{"compound": "Nb2MnSi2", "space_group": "P4/mbm", "system": "(100) surface, 12.6 Å film", "method": "DFT-HSE06", "remark": "not the ground state", "electronic DOS in a window of about ±0.2 eV centered on the Fermi energy [states/eV per atom]": 0.310, "spin polarisation in the vicinity of the Fermi level [%]": 29.06, "maximum atom-resolved spin moment [Bohr magnetons]": 4.194}
{"compound": "tetragonal double perovskite barium yttrium tantalate (100)", "system": "thickness t = 8.9 Å", "method": "DFT-PBEsol", "surface formation energy [J/m^2]": 1.15}
{"compound": "tetragonal HfZrO4 (HZO)", "space_group": "I41md", "system": "Ta_Hf defect, 1 out of 4", "method": "DFT-PBEsol", "total magnetic moment per cell [Bohr magnetons]": 0.953, "maximum atom-resolved spin moment [Bohr magnetons]": 0.372}
{"compound": "monoclinic Ga2In3P2As3 (010)", "space_group": "Cm", "system": "thickness t = 4.1 Å", "method": "DFT-HSE06", "surface formation energy [J/m^2]": 0.48}